Calculated properties

Q: What does HSEsol give for ScAgCuAl (F-43m, cubic)?
A: The calculated band gap is 0.0 eV.

Q: What does HSE12 give for ordered ZnGe<sub>0.5</sub>Si<sub>0.5</sub>N<sub>2</sub> (Pm, monoclinic) (on the lattice of Zn2SnSiN4)?
A: The calculated band gap is 2.0 eV.

Q: What does revTPSS give for Pd<sub>5</sub>PtSn<sub>2</sub> (I4/mmm, tetragonal)?
A: The calculated band gap is 0.0 eV.

Task: estimate the SCAN result for Pb4ZnSSe4 (R3m).
Answer: calculated band gap 0.8 eV

Task: estimate the HSEsol+SOC result for OsIr<sub>3</sub> (Cmmm, orthorhombic).
Answer: calculated band gap 0.0 eV

Task: estimate the HSE result for Zn<sub>3</sub>Hg<sub>3</sub>Se<sub>2</sub>S<sub>4</sub> (Cm, monoclinic).
Answer: calculated band gap 1.3 eV

Q: What does HSEsol give for MgAgAs-type ScAuSn?
A: The calculated band gap is 0.3 eV.

Task: estimate the M08-SO result for ordered Cs<sub>0.5</sub>Rb<sub>0.5</sub>K<sub>2</sub>TeH (I4/mmm, tetragonal).
Answer: calculated band gap 4.7 eV

Q: What does HISS give for Ti<sub>2</sub>VSi<sub>2</sub> (P4/mbm, tetragonal) (+1% uniaxial strain along [110])?
A: The calculated band gap is 0.0 eV.

Task: estimate the HSEsol result for TaW<sub>2</sub>Ru (F-43m, cubic).
Answer: calculated band gap 0.0 eV

Q: What does HSE give for Ta<sub>3</sub>AlC<sub>2</sub> MAX phase (+1.5% uniaxial strain along [1-100])?
A: The calculated band gap is 0.0 eV.

Q: What does ωB97X give for LiLa<sub>2</sub>AuO<sub>2</sub>Se<sub>2</sub> (P-4m2, tetragonal)?
A: The calculated band gap is 6.9 eV.

Experiment gives unstrained BaTa2O6 (orthorhombic) a band gap of 4.1 eV.
Task: estimate the HSE result for BaTa2O6 (P-31m) (-1.5% biaxial strain in the (11-20) plane).
Answer: calculated band gap 5.9 eV

In the lab, unstrained NaInO2 (R-3m) shows a band gap of 3.9 eV (powder).
Q: What does HSE give for NaInO<sub>2</sub> (P6<sub>3</sub>/mmc, hexagonal) (on the lattice of NaYO2)?
A: The calculated band gap is 2.8 eV.

Task: estimate the LC-ωPBE result for Sr<sub>2</sub>CoZnO<sub>2</sub>Se<sub>2</sub> (P3m1, trigonal) (remark: not the ground state).
Answer: calculated band gap 7.4 eV

Task: estimate the rMS-RPBEl result for cubic Ba2 O6 Ru1 Sc1 (Fm-3m, cubic) (remark: not the ground state).
Answer: calculated band gap 0.4 eV

Q: What does HSE give for SrGaB<sub>2</sub>S<sub>2</sub>O<sub>4</sub> (P-1, triclinic)?
A: The calculated band gap is 0.0 eV.

Task: estimate the OFR2 result for Mo3C2P (R32).
Answer: calculated band gap 0.0 eV

In the lab, HfO2 (phase not stated) shows a band gap of 5.8 eV.
Task: estimate the HSE result for polar orthorhombic HfO<sub>2</sub> (Pca2<sub>1</sub>, orthorhombic).
Answer: calculated band gap 6.0 eV

Q: What does CAM-B3LYP give for ordered MgSnSe<sub>1.5</sub>Te<sub>0.5</sub> (Cm, monoclinic)?
A: The calculated band gap is 2.8 eV.

Q: What does DD-r2SCANH give for K<sub>2</sub>MoOF<sub>5</sub> (I4mm, tetragonal)?
A: The calculated band gap is 7.0 eV.

Q: What does HSE give for In<sub>2</sub>GaAl<sub>3</sub>As<sub>6</sub> (C222, orthorhombic) (on the lattice of In2GaAl3Sb6)?
A: The calculated band gap is 0.0 eV.

Q: What does GGA-PBEsol give for BaTiTa<sub>2</sub>O<sub>8</sub> (C2/m, monoclinic)?
A: The calculated band gap is 3.1 eV.

Q: What does HSE give for Pb2SiGe3 (Cm) (on the lattice of Sn2SiGe3)?
A: The calculated band gap is 0.0 eV.